Calculations on the gas-phase dissociative ionization e⁻ + Mo(EtCp)(CO)(NO) → Mo(CO)(NO)⁺ + EtCp + 2 e⁻ with ωB97M-V//ωB97X-D3(BJ) (remark: not checked against measurements; the double hybrid and the other functionals disagree; spin-contaminated) yield a thermochemical threshold at 0 K of 11.49 eV.

With ωB97M-V//ωB97X-D3(BJ), we obtain for the gas-phase electron-impact dissociative ionization CHCl2I + e⁻ → I⁺ + CHCl2 + 2e⁻ a thermochemical threshold at 0 K of 12.12 eV.

With r²SCAN-D4//ωB97X-D3(BJ), we obtain for gas-phase negative ion formation via e⁻ + SF2Cl → SFCl⁻ + F (remark: not checked against measurements) a thermochemical threshold at 0 K of 0.53 eV.

Calculations on the gas-phase dissociative ionization e⁻ + Co(CO)(NO)(CNMe) → Co(CO)(NO) + CNMe⁺ + 2 e⁻ (CNMe: methyl isocyanide) with B2GP-PLYP-D3(BJ)//ωB97X-D3(BJ) (remark: not checked against measurements) yield a thermochemical threshold at 0 K of 12.96 eV.

Calculations on the gas-phase ion-pair formation e⁻ + SiBrI → SiI⁺ + Br⁻ + e⁻ with PBE0-D3(BJ)//ωB97X-D3(BJ) (remark: not checked against measurements) yield a thermochemical threshold at 0 K of 7.67 eV.

Calculations on the gas-phase ion-pair formation e⁻ + MoCp2F2 → MoCp2F⁺ + F⁻ + e⁻ with r²SCAN-D4//ωB97X-D3(BJ) (remark: not checked against measurements) yield a thermochemical threshold at 0 K of 6.92 eV.

With B2GP-PLYP-D3(BJ)//ωB97X-D3(BJ), we obtain for the gas-phase dissociative ionization e⁻ + SeH(OMe) → SeH⁺ + OCH3 + 2 e⁻ (remark: not checked against measurements) a thermochemical threshold at 0 K of 11.83 eV.

Calculations on the gas-phase dissociative electron attachment e⁻ + MoCl(OEt) → MoCl⁻ + OEt with B2GP-PLYP-D3(BJ)//ωB97X-D3(BJ) (remark: not checked against measurements; a ground state's spin is unsure; a structure keeps a stray imaginary mode) yield a thermochemical threshold at 0 K of 2.62 eV.

With PBE0-D3(BJ)//ωB97X-D3(BJ), we obtain for the gas-phase dissociative electron attachment e⁻ + GeH2(OMe) → GeH2⁻ + OCH3 (remark: not checked against measurements) a thermochemical threshold at 0 K of 1.41 eV.

Calculations on the gas-phase dissociative electron attachment e⁻ + Al(hfac) → Al + hfac⁻ (hfac: hexafluoroacetylacetonato) with r²SCAN-D4//ωB97X-D3(BJ) (remark: not checked against measurements) yield a thermochemical threshold at 0 K of 1.17 eV.

Calculations on the gas-phase ion-pair formation e⁻ + ZrF4(OH2) → ZrF4⁻ + H2O⁺ + e⁻ with B2GP-PLYP-D3(BJ)//ωB97X-D3(BJ) (remark: not checked against measurements) yield a thermochemical threshold at 0 K of 12.64 eV.

Calculations on dissociative electron ionization of gaseous Ga(OSiH3) to rearranged SiH3O⁺ + Ga + 2e⁻ with ωB97M-V//ωB97X-D3(BJ) (remark: not checked against measurements) yield a thermochemical threshold at 0 K of 11.12 eV.